DFT results

At the DFT (PBE) level, PbAl2O4 (space group Cc) (fixed PbGa2O4 cell) shows a hole eff. mass (directional harmonic avg.) of 2.151 m0. At the PW91 level, BiIn3O6 (space group R3) shows a hole eff. mass (directional harmonic avg.) of 2.526 m0. At the DFT (PBE) level, BaSrTi2O6 (space group I4mm) (-2.4% (001) biaxial strain) (remark: doubtful) shows a hole eff. mass (directional harmonic avg.) of 1.267 m0. At the optB88-vdW level, PbGeBr2I2 (space group R-3m) shows a hole eff. mass (directional harmonic avg.) of 1.303 m0. At the DFT (PBE) level, CaPbZrTiO6 (space group Pm) (+2% (010) biaxial strain) (remark: doubtful) shows a hole eff. mass (directional harmonic avg.) of 1.944 m0. According to DFT (PBEsol), Mn2OS (space group P-4m2) (remark: doubtful) has a hole eff. mass (directional harmonic avg.) of 0.578 m0. According to DFT (PBE), ferroelectric orthorhombic ZrO2 has a hole eff. mass (directional harmonic avg.) of 1.922 m0. At the GFN1-xTB (tight binding) level, an atomically thin sheet of Zr2S3Se (+0.8% in-plane biaxial strain) (remark: doubtful) shows a hole eff. mass (directional harmonic avg.) of 3.719 m0. At the GLLB-SC level, an atomically thin sheet of PtSe2 (+2.4% in-plane uniaxial strain perpendicular to the shortest lattice vector, other dimensions fixed) (remark: doubtful) shows a hole eff. mass (directional harmonic avg.) of 1.475 m0. At the PW91 level, GeSiO4 (space group Cmmm) shows a hole eff. mass (directional harmonic avg.) of 1.325 m0, a Hill-averaged shear modulus GH of 158.9 GPa, an isotropic Young's modulus in the Voigt–Reuss–Hill (VRH) scheme of 392.6 GPa, a νH of 0.235, a longitudinal acoustic velocity (polycrystalline average) of 9.475 km s⁻¹ and a polycrystalline transverse sound velocity of 5.576 km s⁻¹. According to rev-vdW-DF2, Mo4SeTe7 (space group Pm) (-2.4% (001) biaxial strain) (remark: doubtful) has a hole eff. mass (directional harmonic avg.) of 0.778 m0 and an E_strain of 14.90 meV/atom. At the DFT (PBE) level, Li2TaNbO6 (space group R-3) shows a hole eff. mass (directional harmonic avg.) of 1.716 m0. At the r2SCAN meta-GGA level, ZrGeSi2O8 (space group C2/m) shows a hole eff. mass (directional harmonic avg.) of 1.507 m0. According to DFT (PBE), Y2TaNbO8 (space group P2) has a hole eff. mass (directional harmonic avg.) of 1.868 m0. At the DFT (PBEsol) level, Mg2CdO3 (space group P-3m1) (on the lattice of Mg2ZnO3) shows a hole eff. mass (directional harmonic avg.) of 1.440 m0. At the PBE+D3(BJ) level, In5Ga3Se6S2 (space group P3m1) (uniaxial strain ∥ [0001]: -1.6%) shows a hole eff. mass (directional harmonic avg.) of 0.157 m0, an E_strain of 0.881 meV/atom and a longitudinal stress in uniaxial tension (+) or compression (−) of -0.634 GPa. According to DFT (PBEsol), B-Ta2O5 has a hole eff. mass (directional harmonic avg.) of 3.870 m0. At the DFT (PBEsol) level, Y2ScInN4 (space group R3m) (at 8 GPa) shows a hole eff. mass (directional harmonic avg.) of 0.414 m0. At the r2SCAN+D3(BJ) level, Mo4SSe7 (space group Pm) ((001) in-plane biaxial strain of +3%, no out-of-plane cell relaxation) shows a hole eff. mass (directional harmonic avg.) of 0.784 m0, an E_strain of 24.46 meV/atom and a mean in-plane stress σ∥ (positive = tensile) of 6.332 GPa. At the DFT-LDA level, Ga6Al2TeSe7 (space group P3m1) (+1% (10-10) biaxial strain) shows a hole eff. mass (directional harmonic avg.) of 0.260 m0. According to DFT (PBEsol), SiO2 (space group P6322) (remark: doubtful) has a hole eff. mass (directional harmonic avg.) of 1.699 m0. At the GFN1-xTB (tight binding) level, ZrSi5N8 (space group I-4) (fixed GeSi5N8 cell) (remark: doubtful) shows a hole eff. mass (directional harmonic avg.) of 3.260 m0. According to optB88-vdW, Ga2SeS (space group P-6m2) (uniaxial strain ∥ [1-100]: +1%) has a hole eff. mass (directional harmonic avg.) of 0.270 m0. At the DFT (PBEsol) level, BaSr2Cl6 (space group P-6) ((0001) in-plane biaxial strain of -4.5%, no out-of-plane cell relaxation) shows a hole eff. mass (directional harmonic avg.) of 1.110 m0, an E_strain of 38.34 meV/atom and a mean in-plane stress σ∥ (positive = tensile) of -5.794 GPa. At the DFT (PBE) level, an atomically thin sheet of SnPbSSe shows a hole eff. mass (directional harmonic avg.) of 0.200 m0. According to DFT (PBE), ScCu2InO4 (space group P2/m) ((001) in-plane biaxial strain of +1%, no out-of-plane cell relaxation) (remark: doubtful) has a hole eff. mass (directional harmonic avg.) of 4.077 m0. According to DFT (PBEsol), LiCu3O2 (space group R-3m) has a hole eff. mass (directional harmonic avg.) of 0.482 m0, a Hill-averaged shear modulus GH of 8.62 GPa, an isotropic Young's modulus in the Voigt–Reuss–Hill (VRH) scheme of 25.12 GPa, an elastic stiffness coefficient c11 of 110.2 GPa and an elastic stiffness coefficient c12 of 98.16 GPa. According to DFT (PBE), Bi3GaO6 (space group R3) (remark: doubtful) has a hole eff. mass (directional harmonic avg.) of 1.119 m0. At the r2SCAN meta-GGA level, Ba2SbVO6 (space group Amm2) shows a hole eff. mass (directional harmonic avg.) of 1.696 m0. According to WC, an atomically thin sheet of In2ClBr (+1% in-plane biaxial strain) has a hole eff. mass (directional harmonic avg.) of 0.663 m0. According to rev-vdW-DF2, SnGeSe2 (space group Pmc21) (+1% biaxial strain in the (001) plane) has a hole eff. mass (directional harmonic avg.) of 0.400 m0, an E_strain of 1.177 meV/atom and a mean in-plane stress σ∥ (positive = tensile) of 0.783 GPa. At the DFT-LDA level, SnGe3TeSe3 (space group Pm) shows a hole eff. mass (directional harmonic avg.) of 0.301 m0.